Simulation summary

triclinic Mg₄Ge₂SnSiN₈ (P1, No. 1) was studied in PET-MAD-S 1.6 (machine-learned potential), where its G_VRH equals 88.06 GPa, its Young's modulus E in the Hill approximation equals 221.5 GPa, its maximum phonon frequency at Γ (simulation cell) equals 825.4 cm^-1 and its mixing energy relative to Mg₂GeSiN₄ and Mg₂GeSnN₄ in the Pc structure equals 18.95 meV atom⁻¹. CuNiRh4S8 (F-43m) was studied in PET-OMat-S (machine-learned potential), where its G_VRH equals 29.26 GPa, its Young's modulus E in the Hill approximation equals 80.76 GPa, its maximum phonon frequency at Γ (simulation cell) equals 373.1 cm^-1, its mixing energy relative to CuRh₂S₄ and NiRh₂S₄ in the Fd3̄m structure equals 4.665 meV atom⁻¹, its Poisson's ratio from the Hill-averaged bulk and shear moduli equals 0.380 and its polycrystalline P-wave velocity equals 5.201 km/s. monoclinic Ti₂Sn₃S₁₀ (C2/m, No. 12) was studied in MACE-MPA-0+D3(BJ) (machine-learned potential), where its G_VRH equals 26.67 GPa and its Young's modulus E in the Hill approximation equals 67.43 GPa. CdSe (P4/nmm) was studied in r²SCAN+D4, where its G_VRH equals 13.54 GPa, its Young's modulus E in the Hill approximation equals 35.22 GPa, its elastic constant C11 equals 57.25 GPa, its elastic constant C12 equals 45.65 GPa, its elastic constant C13 equals 22.50 GPa and its elastic constant C33 equals 23.44 GPa. Experimentally, CdSe (P63mc) has a shear modulus of 15 GPa (polycrystal, 298 K) and a Young's modulus of 50 GPa.